Calculated properties

## Y<sub>3</sub>Pd<sub>8</sub>Cu (Cm), neutral Pd vacancy (VPd) (site 2 of 4), supercell size: 36 atoms
r2SCAN+SOC results
D(E) averaged from about 0.4 eV below to about 0.4 eV above E<sub>F</sub>: 0.451 states/eV per atom

## Mg<sub>2</sub>PdAl (P6<sub>3</sub>/mmc), (0001)-oriented surface, 17.2-Å-thick slab
BLYP results
D(E) averaged from about 0.2 eV below to about 0.2 eV above E<sub>F</sub>: 0.325 states/eV per atom

## Ru<sub>3</sub>Pt<sub>4</sub>NiAl<sub>4</sub> (Cm), Au dopant on a Pt site (AuPt) (next to 3 Al and 5 Ru), 1-in-12 replacement
TM results
remark: doubtful: it includes the strain energy of another functional's geometry
substitution energy E<sub>sub</sub>: 0.86 eV

## IrCo2AgAl4 (R-3m), (11-20) surface, 8.4 Å film
PBEsol results
calculated bandgap energy: 0.00 eV

## Sr<sub>2</sub>Ir<sub>3</sub>AgGe<sub>4</sub> (C222), neutral Ir vacancy (VIr) (4-fold site), 30-atom cell, chemical potentials of the pure elements
HSE06 results
remark: doubtful: it includes the strain energy of another functional's geometry
ΔE<sub>f</sub>: 0.68 eV

## GaAl<sub>2</sub>As<sub>2</sub>Sb (Imm2), (010)-oriented surface, 6.2-Å-thick slab
HSE06 results
electron affinity (EA): 4.61 eV

## FeSn, (10-11) film, about 8 Å thick
PBEsol+DMFT results
calculated bandgap energy: 0.00 eV

## ordered Sn<sub>0.25</sub>Ge<sub>0.5</sub>Si<sub>0.25</sub>Se<sub>2</sub> (P2), Ga dopant on a Ge site (GaGe) (site 2 of 2), 1-in-8 replacement
DD-r2SCANH results
cell spin magnetic moment: 1 Bohr magnetons
maximum atom-resolved spin moment: 0.069 Bohr magnetons

## W<sub>2</sub>Mo<sub>5</sub> (I4/mmm)
PBEsol results
lowest ω<sub>opt</sub>(Γ) (< 0 if imaginary): 87.07 1/cm

## ordered Ta<sub>0.5</sub>Nb<sub>0.5</sub>C (R3m), (11-20)-oriented surface, 7.7-Å-thick slab
N12 results
remark: doubtful: it includes the strain energy of another functional's geometry
surface energy σ: 3.59 J m-2

## Sb2SeTe2 (P-1), As substituting for Se (3-fold site), 1 in 6
rev-vdW-DF2 results
calculated occupied-unoccupied gap: 0.000 eV

## ordered Sn<sub>0.4</sub>Ge<sub>0.2</sub>Si<sub>0.4</sub> (C2/m)
HSE06 results
remark: doubtful: it includes the strain energy of another functional's geometry
formation energy from the elements: 0.11 eV/atom

## Ba2WAlO6 (I4/mmm), neutral O interstitial, 30-atom cell
HSEsol results
D(E) averaged from about 0.4 eV below to about 0.4 eV above E<sub>F</sub>: 0.123 states/eV per atom

## Rh<sub>2</sub>CoAl<sub>4</sub> (P4/mmm), neutral Rh on the Co site (RhCo), supercell size: 28 atoms
r2SCAN results
D(E) averaged from about 0.4 eV below to about 0.4 eV above E<sub>F</sub>: 0.407 states/eV per atom

## Pt<sub>3</sub>Ni<sub>4</sub> (R-3m), Ir dopant on a Pt site (IrPt) (next to 3 Ni and 9 Pt), Ir doping level: 8.33%
SOGGA results
D(E) averaged from about 0.4 eV below to about 0.4 eV above E<sub>F</sub>: 1.503 states/eV per atom
near-E<sub>F</sub> spin polarization: -46.05 %
cell spin magnetic moment: 12.68 Bohr magnetons
maximum atom-resolved spin moment: 0.714 Bohr magnetons

## MnNi<sub>3</sub> (I4/mmm), neutral Mn on the Ni site (MnNi) (site 2 of 2), in the manganese-rich limit, using a cell of 32 atoms
PBEsol results
remark: not the ground state; doubtful
ΔE<sub>f</sub>: -0.44 eV

## SrMg2SnSi (I4mm)
r2SCAN results
cell parameter a: 4.632 Å
unit cell dimension c: 11.79 Å

## CsAuF4 (C2/m), Pt substituting for Au (site 2 of 2), 1 in 4
HSE06 results
remark: doubtful
calculated widest DOS gap near the Fermi level E<sub>F</sub>: 2.098 eV

## LaCo2Zn5, (010) film, about 7 Å thick (on the ordered crystal's own axes), with Ag for the outermost Zn
HSE06 results
work function φ: 3.91 eV

## TiTa<sub>3</sub>NbC<sub>4</sub> (Cm)
HSE06 results
calculated bandgap energy: 0.00 eV

## PrIr2Ge2 (P4/nmm), (100) surface, 4.2 Å film
PBEsol results
remark: doubtful
D(E) averaged from about 0.2 eV below to about 0.2 eV above E<sub>F</sub>: 1.696 states/eV per atom

## Mg3Y3AuCu2 (P31m), neutral Au-on-Cu antisite, 27-atom cell, from the pure elements
PBEsol results
ΔE<sub>f</sub>: -1.56 eV

## Sc<sub>2</sub>InSe (P6<sub>3</sub>/mmc), Pb dopant on an In site (PbIn), 1-in-8 replacement
PBEsol results
D(E) averaged from about 0.4 eV below to about 0.4 eV above E<sub>F</sub>: 0.562 states/eV per atom

## SrBi<sub>2</sub>O<sub>4</sub> (C2/m), S dopant on an O site (SO) (site 2 of 4), 1-in-16 replacement
HSE06 results
remark: doubtful: it includes the strain energy of another functional's geometry
substitution energy E<sub>sub</sub>: 1.43 eV

## KNa2PO3S (Cm), Cl substituting for S, 1 in 4
HSE06 results
calculated widest DOS gap near the Fermi level E<sub>F</sub>: 2.446 eV
calculated occupied-unoccupied gap: 2.446 eV
cell spin magnetic moment: 1 Bohr magnetons
maximum atom-resolved spin moment: 0.143 Bohr magnetons

## MgZn7O8 (I-4m2)
r2SCAN results
absorption edge at α = 10 μm⁻¹: 3.323 eV
R at 589 nm: 11.13 %
n(589 nm): 1.979
absorption index k at 589 nm: 0.180
n(193 nm): 2.002
absorption index k at 193 nm: 0.416

## ZrTi<sub>2</sub>VN<sub>4</sub> (R-3m), (11-20)-oriented surface, 4.5-Å-thick slab
HISS results
D(E) averaged from about 0.2 eV below to about 0.2 eV above E<sub>F</sub>: 0.294 states/eV per atom

## cubic Laves phase lanthanum dialuminide (Fd-3m)
r2SCAN results
cell parameter a: 8.132 Å
observed: a = 8.18 Å (C15 (Cu2Mg type), diffraction)

## CaIrCoSi<sub>2</sub> (I-4m2), (100)-oriented surface, 4.0-Å-thick slab
PBEsol results
D(E) averaged from about 0.2 eV below to about 0.2 eV above E<sub>F</sub>: 0.899 states/eV per atom
near-E<sub>F</sub> spin polarization: -36.18 %
maximum atom-resolved spin moment: 0.478 Bohr magnetons

## TaSn<sub>2</sub>S<sub>4</sub>Se<sub>2</sub> (P1)
rVV10 results
D(E) averaged from about 0.4 eV below to about 0.4 eV above E<sub>F</sub>: 0.275 states/eV per atom

## BaSr<sub>2</sub>Ag<sub>6</sub> (P6/mmm), neutral Sr vacancy (VSr), supercell size: 27 atoms
HSE06 results
D(E) averaged from about 0.4 eV below to about 0.4 eV above E<sub>F</sub>: 0.327 states/eV per atom

## CaTlSbCl6 (P312), neutral Sb interstitial, 27-atom cell, from the pure elements
r2SCAN results
ΔE<sub>f</sub>: 2.03 eV